r2SCAN-D4/SMD//B3LYP-D4 gives the oxidation of the Ge–Ge bond in the germanium cluster model GeF3–GeH3 by HO2⁻ in aqueous solution (3 further explicit waters, etchant at 1 mol/L, multistep oxidation) (remark: this method missed its lab check) a Gibbs energy of the fifth intermediate relative to the separated reactants (adduct, 25 °C) of 0.8 kJ/mol, a Gibbs energy of the sixth transition state relative to the separated reactants (Ge-O forms, Ge-Ge breaks and Ge-O breaks, 25 °C) of 11.9 kJ/mol, a Gibbs energy of the sixth intermediate relative to the separated reactants (with the bond broken and nothing in its place, 25 °C) of -56.0 kJ/mol, a Gibbs energy of the seventh transition state relative to the separated reactants (Ge-O forms, O-O breaks and H transfer, 25 °C) of -28.1 kJ/mol and a Gibbs energy of the product complex relative to the separated reactants (25 °C) of -431.4 kJ/mol.